Crystal, Symmetry, Case, Theory, Remark, Result
Au, Fm-3m, -, PBEsol, -, density of states within about 0.4 eV of the Fermi level 0.323 states/eV per atom
MoVS4, -, two-dimensional structure, LDA, -, density of states within about 0.4 eV of the Fermi level 0.496 states/eV per atom
HfZr4CN4, "R3m, rhombohedral", -, PBEsol, -, density of states within about 0.4 eV of the Fermi level 0.300 states/eV per atom
LuAu2In, Fm-3m, -, PBEsol, -, "density of states within about 0.4 eV of the Fermi level 0.368 states/eV per atom; Drude plasma energy (mean over directions) 6.716 eV; resistivity times mean free path, ρλ (mean over directions) 10.71 10⁻¹⁶ Ω m²"
Sr7CaIn2Bi2, "Fmm2, orthorhombic", -, PBE+SOC, -, density of states within about 0.4 eV of the Fermi level 0.651 states/eV per atom
FeCo5, Cm, -, WC, -, density of states within about 0.4 eV of the Fermi level 1.022 states/eV per atom; spin polarisation near the Fermi level -47.03 %; largest spin moment on one atom 2.457 μB
AlCu, "P-6m2, hexagonal", -, PBE, doubtful, density of states within about 0.4 eV of the Fermi level 0.239 states/eV per atom
PtNi2, "P-3m1, trigonal", -, PBE, -, density of states within about 0.4 eV of the Fermi level 1.450 states/eV per atom; spin polarisation near the Fermi level -63.42 %; largest spin moment on one atom 0.755 μB